Computed values

AlV2C (space group P63/mmc), Ca_Al center / optB86b-vdW on r2SCAN geometries (remark: not checked against measurements) / Ca impurity formation energy, referenced to bulk Ca and bulk Al: 2.79 eV
Ti2CN (space group I41/amd), Pt_C center, chemically ordered alloy / optB86b-vdW on r2SCAN geometries (remark: not checked against measurements) / dissolution energy of Pt with bulk Pt and diamond as reference states: 4.84 eV
RuO2 (space group P42/mnm), V_O–C complex, relative to the defect-free crystal, C adjacent to 3 Ru, CH4 as C source and H2 as by-product, pure O as reservoir for the removed O / r2SCAN (remark: not checked against measurements; run without spin, though r2SCAN would give the crystal moments) / solution energy E_sol excluding zero-point energy: 5.27 eV / zero-point-corrected energy of solution ΔE_sol: 4.71 eV
Ta5N6 (space group P63/mcm), Sc_Ta center, most favorable crystallographically distinct site / r2SCAN (remark: not checked against measurements; the ideal crystal is unstable in this method) / Sc impurity formation energy, referenced to bulk Sc and bulk Ta: -2.95 eV
VN (space group P-6m2), Be_V center, Δμi ≤ 0 and vacancy E_f ≥ 0 as the only bounds on the rich limits, no limits from other compounds / r2SCAN (remark: not checked against measurements; a structure wasn't relaxed in its final electronic state) / heat of solution of bulk beryllium at the V-rich limit: 3.57 eV / heat of solution of bulk beryllium at the N-rich limit: 0.86 eV
RhSi (space group Pnma), Ni_Si center / PBEsol on r2SCAN geometries (remark: not checked against measurements) / Ni impurity formation energy, referenced to bulk Ni and bulk Si: 2.90 eV
Ta (space group P42/mnm), C–vacancy complex, the lowest of the inequivalent Ta sites, C next to 7 Ta, host Ta displaced off the lattice sites, including the vacancy's formation, C taken from CH4 with release of H2 / r2SCAN+rVV10 on rescaled r2SCAN geometries (remark: not checked against measurements) / solution energy E_sol excluding zero-point energy: 3.29 eV / solution energy E_sol with r²SCAN ZPE: 2.72 eV
Mo (space group Im-3m), Cd_Mo center / optB86b-vdW on r2SCAN geometries (remark: not checked against measurements) / E_sol(Cd) vs. bulk Cd: 1.56 eV